Simulation summary

According to PBEsol Born charges, the cell's unreacted Ge-H bonds (7, held in place) around the step Ge-H* + HfCl4 → Ge-Cl* + HfHCl3 on Ge(100)-(2×1):H with one H bonded to each Ge of every dimer (1.3 nm² cell) (remark: not checked against measurements; rough, from few k-points) has a pre-reaction IR intensity summed over their stretching modes, with the field perpendicular to the surface of 177 km/mol.